crystal; system; theory; largest F–Ta–O bond angle [deg]
gaseous TaF5(OMe2); name: (dimethyl ether)pentafluorotantalum; ωB97X-D3(BJ); 179